ZnSiO3 (zinc metasilicate) [Ibam] / r2SCAN / hole effective mass along the a axis 8.2 m_e / hole eff. mass (c direction) 8.2 m_e / b-axis hole effective mass 16 m_e
La4PdAgAu2 [R-3m] / r2SCAN / R(450 nm) 43 % / R(550 nm) 58 % / R(633 nm) 51 % / R(650 nm) 50 %
CsSrInBr6 [P312] / HSE06 / calculated direct gap E_g^dir 4.15 eV / calculated band gap with SOC 3.97 eV / calculated direct gap E_g,dir with spin-orbit coupling included 4.00 eV
ThIrAl [P-62m] / r2SCAN / real part of the dielectric function at 633 nm 3.0 / Im(ε) at 633 nm 20
Ca2NiGe [R3m] / r²SCAN+rVV10 / V_zz(Ni) 4.23 ×10²¹ V/m² / EFG asymmetry parameter η at the Ni site 0.00 / absolute value of eQV_zz/h at the nickel nucleus 16.6 MHz / frequency of the uppermost Ni NQR line 8.28 MHz / V_zz(Ge) 8.62 ×10²¹ V/m² / EFG asymmetry parameter η at the Ge site 0.00
Ca3Bi2F [Pnma] / r²SCAN+rVV10 / density of states at the Fermi energy including spin-orbit interaction 0.18 per eV per atom
YNb2N4 [Cmcm] / r2SCAN (remark: metallic, and in good metals electrons carry most of the heat) / bulk modulus divided by modulus of rigidity 1.65 / speed of longitudinal sound waves 8.29 km/s / transverse speed of sound 4.80 km/s / Debye sound velocity v_D 5.33 km/s / Debye temperature T_D 698 K / κ_min 1.9 W m⁻¹ K⁻¹
TaV2Mn3 [P4/mmm] / r2SCAN / E_f -0.15 eV atom⁻¹